Compound  Symmetry  System  Theory  Remark  Isotropic ²⁹Si hyperfine coupling a [MHz]  Axial ²⁹Si hyperfine coupling b (A∥ = a + 2b) [MHz]
4H-silicon carbide  -  S-for-C substitution, 4H polytype, charge +1, spin 1/2, on the hexagonal site of C, about Cs symmetry, nucleus: Si with 4 C at 1.87 to 1.89 Å, 3.12 Å from the atom with the most spin, mean of 2 alike  r2SCAN on HSE06 geometries  rough, as it's sensitive to the k-mesh; the isotropic part lacks core polarization  -20.7  -1.49
silicon  -  Au–Fe complex (Au$_{\mathrm{Si}}$–Fe$_{\mathrm{i}}$), charge 0, spin 3/2, about Cs symmetry, nucleus: Si with 3 Si at 2.33 to 2.34 Å, 1 Au at 2.42 Å and 1 Fe at 2.91 Å, 2.91 Å from the atom with the most spin  HSE  the isotropic part lacks core polarization  -18.2  -1.18
beta-silicon nitride  #176  Bi-for-Si substitution, charge 0, spin 1/2, about Cs symmetry, nucleus: Si with 4 N at 1.69 to 1.76 Å, 1.69 Å from the atom with the most spin, mean of 2 alike  DD-PBE0 on HSE06 geometries  this charge is never the stable one; the isotropic part lacks core polarization  9.03  -0.94